At the HSE06 level, a neutral phosphorus-on-gallium antisite (PGa) (site 3 of 5) in Ga5N3P2 (space group R3m) (30 atoms per supercell) shows an average DOS within approximately ±0.4 eV of the Fermi level of 0.019 states/eV per atom.